Simulation summary

- silver tetrathiophosphate in I4̄2m: PBEsol formation enthalpy -0.19 eV/atom
- Ta₃RuV₂N₆ in P6̄: PBEsol formation enthalpy -0.83 eV/atom
- MgHfFe₄ in F4̄3m: PBEsol formation enthalpy -0.18 eV/atom
- magnesium fluorotitanate in Fm3̄m: mBEEF formation enthalpy -3.75 eV/atom
- MgCd₄SSe₄ in Imm2: PET-OMat-S (machine-learned potential) formation enthalpy -0.76 eV/atom
- In₂Al₄AsPSb₄ in Cm: LAK (remark: doubtful: it includes the strain energy of another functional's geometry) formation enthalpy -0.26 eV/atom
- ZrMoSi₂ in P2₁/m: PET-OMat-S (machine-learned potential) (remark: doubtful: it relaxed to a cell whose proportions differ from the given one's by over 8%) formation enthalpy -0.56 eV/atom
- TaSbO₅ in P4/nmm: vdW-DF2 (remark: doubtful: it includes the strain energy of another functional's geometry) formation enthalpy -2.03 eV/atom
- MgHg₂ZnTe₄ in Pmm2: PBEsol formation enthalpy -0.36 eV/atom
- HfWSSe₃ in P3m1: PBEsol (remark: doubtful: it includes the strain energy of another functional's geometry) formation enthalpy -0.89 eV/atom
- Zn₂Sn₃O₈ in C2/m: r²SCAN formation enthalpy -1.69 eV/atom
- Hf₂TaNbC₄ in P2/m: HSE06 formation enthalpy -0.92 eV/atom
- Nb₂Ir₃ in Immm: MACE-MPA-0 (machine-learned potential) formation enthalpy -0.45 eV/atom
- Au₃In in I4/mmm: HSE06 formation enthalpy -0.15 eV/atom
- Pd₃GeSi₂ in P4/mmm: TM (remark: doubtful: it includes the strain energy of another functional's geometry) formation enthalpy -0.38 eV/atom
- Er2Ni2Al in Immm: PBEsol formation enthalpy -0.53 eV/atom